Task: estimate the GFN1-xTB (tight binding) result for SiGeC2 (P3m1, No. 156) (pressure: 4 GPa).
Answer: mh* (harmonic average over directions) 0.801 m_0

Q: What does TASK give for ZnAl4As4S (R3m, No. 160) (ε_biax = -2.4% in the (0001) plane)?
A: The mh* (harmonic average over directions) is 0.393 m_0.

Q: What does DFT (PBEsol) give for Ga4AlP3Sb2 (Imm2, No. 44)?
A: The mh* (harmonic average over directions) is 0.144 m_0.

Task: estimate the AM05 result for Pb4CdSe5 (I4/mmm, No. 139) (remark: doubtful: the gap is so narrow that the bands may be inverted).
Answer: mh* (harmonic average over directions) 0.210 m_0

Q: What does TASK give for Mg4CdBeS6 (P2/m)?
A: The mh* (harmonic average over directions) is 0.702 m_0.

Task: estimate the r2SCAN meta-GGA result for KAg3CdC6N6 (P312, No. 149) (ε_biax = +1% in the (0001) plane).
Answer: mh* (harmonic average over directions) 0.934 m_0, energy difference ΔE with respect to the unstrained lattice -0.029 meV atom⁻¹ and mean in-plane stress (negative in compression) 0.147 GPa

Task: estimate the rVV10 result for C6H10O6 (C2, No. 5) (pressure: 2 GPa) (remark: doubtful).
Answer: mh* (harmonic average over directions) 2.431 m_0

Q: What does HLE16 give for LuBiC3N6 (R3, No. 146) (ε_biax = +1% in the (0001) plane) (remark: doubtful)?
A: The mh* (harmonic average over directions) is 2.492 m_0.

Task: estimate the r2SCAN meta-GGA result for Ga2AlB2N5 (R3m, No. 160) (pressure: 9 GPa).
Answer: mh* (harmonic average over directions) 0.733 m_0

Q: What does vdW-DF3-opt1 give for C11H12FIN4O3 (P1, No. 1) (pressure: 2 GPa)?
A: The mh* (harmonic average over directions) is 1.914 m_0.

Task: estimate the PBEsol+D3(BJ) result for CO2-III (Cmce).
Answer: mh* (harmonic average over directions) 3.169 m_0

Task: estimate the DFT-LDA result for Mg2Zn2SSe2Te (Amm2).
Answer: mh* (harmonic average over directions) 0.302 m_0